Calculated properties

Crystal, Space group, System, Functional, Remark, Result, experimental value
Sc3InN4, Pm-3m, -, GW (G0W0 from PBE), -, calculated bandgap energy 1.0 eV, -
2H-GaAs, -, "(10-10) face, 13.8 Å thick", PBE, -, E_vac − E_VBM 4.8 eV, "GaAs (F-43m): ionisation energy 5.4 eV (clean surface prepared in UHV, approximate)"
Mg4AsBr3Cl2, #189, -, r2SCAN, -, calculated bandgap energy 2.7 eV, -
ordered W0.5Mo0.5O3, #31, "atomically thin sheet, 2 layers thick", HSE06@PBE, -, conduction band minimum below the vacuum level 7.1 eV, -
TiIn, P4/mmm, -, PBEsol, -, calculated bandgap energy 0.0 eV, -
zinc-blende ZnS, #216, "As substitutional on S, 1 in every 16 substituted", PBEsol, -, unit-cell parameter a 5.374 Å; avg. dopant–NN distance (4 neighbors) 2.372 Å; atomic volume change ΔΩ/Ω0 0.892 %, -
hexagonal close-packed Mn, -, "(0001) face, 8.0 Å thick", LDA, doubtful, surface energy γ 3.4 J m-2, -
InNa, #221, "(110) face, 10.7 Å thick", LDA, -, electronic density of states near the Fermi level (within about 0.2 eV) 0.485 states/eV per atom, -